Calculated properties

Within HSE06 hybrid DFT, Ag replacing Zn paired with Al replacing Zn in zinc oxide (ZnO) (charge +1, spin 1/2, about C1 symmetry, nucleus: Zn with 4 O at 1.96 to 1.98 Å, 3.15 Å from the atom with the most spin) (remark: the sign means little, as η is near 1) is found to have an eQV_zz/h (⁶⁷Zn) of -4.48 MHz and a quadrupolar asymmetry parameter ηQ of 0.92.